Simulation summary

| compound | method | remark | result |
|---|---|---|---|
| amorphous Ta33Nb30Ti25Ga12 oxide | r2SCAN+rVV10 | a learned potential made the glass | mean Born charge (Ga) 3.44 e; mean Born charge (Nb) 6.05 e; mean Born charge (O) -2.44 e; mean Born charge (Ta) 6.07 e; mean Born charge (Ti) 5.00 e |
| amorphous 47.7Li2O·52.3B2O3 | r2SCAN+rVV10 | a learned potential made the glass | mean Born charge (B) 2.12 e; mean Born charge (Li) 1.05 e; mean Born charge (O) -1.56 e |
| amorphous Al0.61Mg0.23B0.16O0.59N0.53 | r2SCAN+rVV10 | a learned potential made the glass | mean Born charge (Al) 2.60 e; mean Born charge (B) 1.84 e; mean Born charge (Mg) 2.03 e; mean Born charge (N) -2.23 e; mean Born charge (O) -1.96 e |
| amorphous Si0.89Zr0.11O1.45N0.36 | r2SCAN+rVV10 | a learned potential made the glass | mean Born charge (N) -2.14 e; mean Born charge (O) -1.81 e; mean Born charge (Si) 3.28 e; mean Born charge (Zr) 4.39 e |
| amorphous La60Ti25Zr10Ta5 oxide | r2SCAN+rVV10 | a learned potential made the glass | mean Born charge (La) 4.22 e; mean Born charge (O) -2.54 e; mean Born charge (Ta) 5.79 e; mean Born charge (Ti) 4.24 e; mean Born charge (Zr) 4.99 e |
| amorphous (Ta2O5)0.429(SiO2)0.571 | r2SCAN+rVV10 | a learned potential made the glass | mean Born charge (O) -2.16 e; mean Born charge (Si) 3.84 e; mean Born charge (Ta) 5.77 e |
| amorphous (SiO2)0.701(Al2O3)0.149(La2O3)0.117(B2O3)0.032 | r2SCAN+rVV10 | a learned potential made the glass | mean Born charge (Al) 2.70 e; mean Born charge (B) 2.25 e; mean Born charge (La) 3.85 e; mean Born charge (O) -1.78 e; mean Born charge (Si) 3.20 e |
| amorphous (SiO2)0.695(B2O3)0.198(TiO2)0.108 | r2SCAN+rVV10 | a learned potential made the glass | mean Born charge (B) 2.30 e; mean Born charge (O) -1.64 e; mean Born charge (Si) 3.32 e; mean Born charge (Ti) 3.61 e |
| amorphous Hf0.59Zr0.41O1.29N0.48 | r2SCAN+rVV10 | a learned potential made the glass | mean Born charge (Hf) 4.98 e; mean Born charge (N) -3.29 e; mean Born charge (O) -2.67 e; mean Born charge (Zr) 5.04 e |
| amorphous Si54Y40B6 oxynitride with 35% N | r2SCAN+rVV10 | a learned potential made the glass | mean Born charge (B) 1.91 e; mean Born charge (N) -2.39 e; mean Born charge (O) -2.08 e; mean Born charge (Si) 3.18 e; mean Born charge (Y) 3.69 e |
| amorphous (Ta2O5)0.357(TiO2)0.571(Bi2O3)0.071 | r2SCAN+rVV10 | a learned potential made the glass | mean Born charge (Bi) 4.62 e; mean Born charge (O) -2.58 e; mean Born charge (Ta) 6.36 e; mean Born charge (Ti) 5.11 e |
| amorphous Si36As24Te40 (at.%) | r2SCAN+rVV10 | a learned potential made the glass | mean Born charge (As) -0.39 e; mean Born charge (Si) 1.39 e; mean Born charge (Te) -1.00 e |